First-principles data

rev-vdW-DF2 gives surface-bound CH$_3$C(CH$_2$)NCHCHNC(CH$_3$)CH$_3$ on aluminum-terminated NiAl(100) a q$_{ads}$ (Bader) of -3.78 e, a work function change upon adsorption at one adsorbate per 1.49 nm² of -0.40 eV and a highest-frequency harmonic mode of the adsorbate of 3065 cm⁻¹.